Crystal	Symmetry	Case	Functional	Remark	Result
Ni2SnSb	Pmmn	-	vdW-DF2	-	electronic density of states near the Fermi level (within about 0.4 eV) 0.495 states/eV per atom
Ca4Pt3	R-3m	(0001) face, 7.9-Å-thick slab	DFT (r2SCAN)	-	average distance from each atom to its closest neighbor 2.951 Å; film thickness t from the outermost nuclear positions 5.953 Å; minimum distance between any two atoms 2.932 Å
AgCu3In	P-1	-	DFT (r2SCAN)	doubtful: it includes the strain energy of another functional's geometry	formation energy 0.0 eV/atom
TaSi2	P3112	-	r2SCAN+rVV10	-	electronic density of states near the Fermi level (within about 0.4 eV) 0.284 states/eV per atom
Sn7Ge2Si5	R3m	As substituting for Ge (next to 1 Si and 3 Sn), 1 in 6	DFT (r2SCAN)	-	electronic density of states near the Fermi level (within about 0.4 eV) 0.190 states/eV per atom
Nb2VAu2	I4/mmm	-	PET-OMAD-S (machine-learned potential)	-	V/N 16 Å³ per atom
AlN	P42/mnm	In substituting for Al, 1 in 32	r2SCAN+rVV10	-	ΔE_sub 3.6 eV
TaCr2	Fd-3m	-	r2SCAN+rVV10	-	electronic density of states near the Fermi level (within about 0.4 eV) 0.936 states/eV per atom
CaNbB4	P6/mmm	(11-20) surface, 6.2 Å film	HSE12s	-	computed bandgap energy 0.0 eV
Te2SeO7	-	V substituting for Te in a sheet, 1 in 8	DFT-PBEsol	-	CBM depth below vacuum 5.8 eV
BaAg4As2	P42/mnm	(0 0 1) face, 10.7-Å-thick slab	PET-MAD-S 1.6 (machine-learned potential)	-	surface energy γ 0.7 J/m^2
GeSi8C	Cm	neutral Va_C defect, 60-atom simulation cell, with respect to the elemental phases	DFT (r2SCAN)	-	defect formation enthalpy ΔHf 1.3 eV
HgZn2SSe2	Imm2	-	PET-OMat-S (machine-learned potential)	without LO-TO splitting	highest optical phonon frequency at Γ 259 cm^-1
Ra2TeF2	I4/mmm	As_Te defect, substitution level 1/5	r2SCAN+D3(BJ)-ATM	-	computed widest DOS gap near the Fermi level EF 2.236 eV
stannite Cu2CdGeSe4	I-42m	Ru substituting for Cd, 1 in 4	DFT (r2SCAN)	-	computed energy of the lowest unoccupied state relative to the highest occupied state 0.000 eV
AgZn2GaO4	I-42m	(1 0 0) face, 7.2-Å-thick slab	DFT-PBEsol	-	computed bandgap energy 0.8 eV
Ni6SiS2	I4mm	neutral Ni_Si defect, 36-atom simulation cell	r2SCAN+rVV10	-	electronic density of states near the Fermi level (within about 0.4 eV) 0.662 states/eV per atom; spin polarisation of the electronic states near the Fermi level -9.10 %; total spin magnetic moment of the cell 2.624 μ_B; largest local magnetic moment (spin contribution) 1.071 μ_B
Cu4GaFe3S8	C2	-	hybrid DFT (HSE06)	not the ground state	net magnetization 0.9 μB per atom
Ta5Mo3	C2/m	(0 1 0) face, 4.8-Å-thick slab	r2SCAN+SOC	-	work function Φ 3.7 eV
Pb2HfRuO6	I4/m	(1 0 0) face, 8.5-Å-thick slab	HSEsol	-	net magnetization 0.2 μB per atom
CdZn5Se4S2	P31m	-	Stillinger-Weber (force field)	-	C44 31.58 GPa; maximum zone-centre vibrational frequency of the computational cell 432.2 cm^-1; Poisson's ratio from the Hill-averaged bulk and shear moduli 0.308; longitudinal sound velocity vl (polycrystalline) 5.027 km/s; transverse elastic wave velocity in the polycrystal 2.648 km/s; Debye temperature derived from elastic moduli 312.0 K
HfPtSe2Te2	P-3m1	neutral Se-on-Te antisite, 24-atom cell, from the pure elements	MACE-MPA-0 (machine-learned potential)	doubtful: it includes the strain energy of another functional's geometry	defect formation enthalpy ΔHf -1.0 eV
ordered Cs2As0.5P2.5	Cm	-	DFT-PBEsol	-	formation energy -0.5 eV/atom
SiBiTe3	R-3	2D sheet, 1-layer slab	r2SCAN+D3(BJ)	-	cleavage energy Ecl 0.3 J/m^2